{"compound": "titanium(IV) oxide", "space_group": "P42/mnm", "system": "rutile structure, uniaxial tensile stress along [110]", "method": "r2SCAN meta-GGA", "remark": "past the first instability in r2SCAN", "true tensile stress σ at ε = 1% [GPa]": 4.11, "true tensile stress σ at ε = 2.5% [GPa]": 9.71, "true tensile stress σ at ε = 5% [GPa]": 17.6, "true tensile stress σ at ε = 7.5% [GPa]": 23.5, "true tensile stress σ at ε = 10% [GPa]": 27.3, "true tensile stress σ at ε = 12.5% [GPa]": 29.4}
{"compound": "Si(110) with a single hydrogen atom chemisorbed on each first-layer silicon atom", "system": "etch step (*Si)(*SiH)2Si• + SF4(g) → (*Si)(*SiH)2SiF + SF3(g) (the dangling bond taking F from SF4), 1.25 nm² surface cell", "method": "r²SCAN+rVV10", "remark": "a structure isn't fully relaxed", "product Si-F bond length (new bond) [Å]": 1.62}